First-principles data

The (0001) surface of Cu2ZrP2 in P-3m1 (6.1 Å film) was studied in DFT-LDA (remark: doubtful: it includes the strain energy of another functional's geometry), where its surface formation energy equals 0.90 J m-2.